When a Ga dangling bond with two Sb and one O back-bond near the Al2O3/Ga-terminated GaSb(001) interface (0.2 Å into the GaSb from interface 1, the upper cation-terminated (001) face of GaSb against Al2O3, total charge 0, reaction: Ga• + H2O → Ga-OH + H) is calculated with r²SCAN + transition-state theory with a kT/h prefactor (remark: one path at one site in one model; more than one step, with one saddle converged; the released atom ends up bonded, not free; the reactants have a lower arrangement; not checked against measurements), the log10(kf/s⁻¹) with zero-point energy correction at 125 °C is 9.7 and the log10(kf/s⁻¹) with zero-point energy correction at 400 °C is 11.3.

We ran LAK on r²SCAN geometries on a Ga atom (bonded to 4 O; 3.93 Å from the defect) at interstitial H (charge -1; as a hydroxyl; nearest metals Zn at 2.3 Å, Ga at 2.4 Å, Ga at 2.5 Å, Zn at 2.6 Å and Ga at 3.3 Å) in Ga-Zn-O in the amorphous phase (Ga:Zn at. ratio 2:1) (remark: such values missed their lab check; a learned potential made the glass; it may ionize in a larger cell; metals trap two of the electrons) and found that its ⁷¹Ga NMR quadrupolar coupling parameter C_Q is -14.4 MHz.

We ran G0W0@ωB97X-D3(BJ)//ωB97X-D3(BJ) on gaseous C6F12O (name: perfluoro(2-methyl-3-pentanone)) (remark: not checked against measurements) and found that its ionisation energy of occupied level 13, counted from the highest, degenerate levels grouped is 20.2 eV, its ionisation energy of occupied level 14, counted from the highest, degenerate levels grouped is 21.1 eV, its ionisation energy of occupied level 15, counted from the highest, degenerate levels grouped is 21.5 eV, its ionisation energy of occupied level 16, counted from the highest, degenerate levels grouped is 21.7 eV, its ionisation energy of occupied level 17, counted from the highest, degenerate levels grouped is 22.5 eV and its ionisation energy of occupied level 18, counted from the highest, degenerate levels grouped is 23.6 eV.

We ran HSE06 ΔSCF on r²SCAN geometries on a Ga atom (with a share of the trapped electrons; neighbours O at 1.91, 1.91 and 1.94 Å; nearest metal Ga at 2.49 Å; 2.48 Å from the defect) at an O vacancy holding one H (charge -1; as H on metal; the missing O was bonded to 3 Ga; nearest metals Ga at 1.6 Å, Ga at 1.8 Å, Ga at 2.5 Å, Ga at 3.4 Å and Ga at 3.6 Å) in In-Ga-O in the amorphous phase (In:Ga at. ratio 1:5) (remark: not checked against measurements; a learned potential made the glass; metals trap two of the electrons, and in HSE06 such forms are almost never as stable as charge +1; without the cell's charged background, about 0.2 eV higher per unit of positive charge) and found that its Ga 2p XPS binding energy shift vs. the mean over Ga atoms in the defect-free film is -0.65 eV.